{"formula": "SnZn₈Cd₇Te₁₂Se₄", "sg": "P1, triclinic", "xc": "HSEsol", "energy of formation [eV per atom]": -0.56}
{"formula": "AgZnGaTe3", "sg": "I-42d", "case": "(110) surface", "xc": "band alignment in G0W0 (on r2SCAN's bands)", "electron affinity by G0W0 at the most stable face [eV]": 4.41}
{"formula": "ordered ZrGe₀.₁₂₅Si₀.₈₇₅", "sg": "P1̄, triclinic", "xc": "r2SCAN", "energy of formation [eV per atom]": -0.96}
{"formula": "CaAg6Ga2", "sg": "P4/mmm", "xc": "r2SCAN", "energy of formation [eV per atom]": -0.17}
{"formula": "CdAs₂ (cadmium arsenide)", "sg": "I4₁22, tetragonal", "xc": "HSE06", "complexity factor of the holes in HSE06": 1.2, "hole mass in HSE06, in the lightest direction [mₑ]": 0.35, "hole mass in HSE06, in the heaviest direction [mₑ]": 0.80, "least vertical distance from the holes' band to the next, near its edge, in HSE06 [eV]": 0.41, "assured complexity factor of the holes in HSE06": 0.9, "assured density-of-states mass of the holes in HSE06 [mₑ]": 0.26}
{"formula": "Ce2NiGe3", "sg": "P6/mmm", "xc": "r2SCAN", "energy of formation [eV per atom]": -0.81}
{"formula": "Y₁₆CrMo₁₅O₄₈ (yttrium chromium molybdenum oxide)", "sg": "P1̄, triclinic", "xc": "r2SCAN+U", "bulk modulus [GPa]": 187}
{"formula": "U2Ir3Ga", "sg": "P63/mmc", "xc": "r2SCAN", "net moment [μB per atom]": 0.65}
{"formula": "SrGa2O4", "sg": "Pnma", "xc": "r2SCAN", "energy of formation [eV per atom]": -2.36}
{"formula": "PbCN₂", "sg": "Pnma, orthorhombic", "xc": "r2SCAN+rVV10", "remark": "no self-trapped carrier was found", "hole self-trapping energy [eV]": 0.00}
{"formula": "ZnCu₂GeTeSe₃", "sg": "Cm, monoclinic", "case": "(0 0 1) surface", "xc": "r2SCAN+rVV10", "surface energy [J/m²]": 0.52}
{"formula": "La₄GeTe₃", "sg": "Cmmm, orthorhombic", "case": "(0 1 0) surface", "xc": "r2SCAN+rVV10", "surface energy [J/m²]": 0.67}